Computed values

- Ni$_8$O$_7$ [Fm$\bar{3}$m, no. 225], vacancy: Ni1: r²SCAN, with the LDA for the positron, unrelaxed positron lifetime with Ni1 missing 164 ps